Calculated properties

r2SCAN run on HfNb3Sn2C2 in P3m1, No. 156 finished: ε2^inter(0.5 eV) = 56, ε2^inter(0.75 eV) = 45, ε2^inter(1 eV) = 38, ε2^inter(1.25 eV) = 26, ε2^inter(1.5 eV) = 20, ε2^inter(2 eV) = 16
r2SCAN run on Sr3Au2Zn3 in Cmcm, No. 63 finished: ε2^inter(0.5 eV) = 108, ε2^inter(0.75 eV) = 53, ε2^inter(1 eV) = 33, ε2^inter(1.25 eV) = 23, ε2^inter(1.5 eV) = 17, ε2^inter(2 eV) = 8.3
r2SCAN run on CaCu2 in P6/mmm, No. 191 finished: ε2^inter(0.5 eV) = 34, ε2^inter(0.75 eV) = 7.6, ε2^inter(1 eV) = 4.6, ε2^inter(1.25 eV) = 21, ε2^inter(1.5 eV) = 14, ε2^inter(2 eV) = 8.5
r2SCAN run on Ba3Pd7Sn2 in R-3m, No. 166 finished: ε2^inter(3 eV) = 11, ε2^inter(5 eV) = 6.4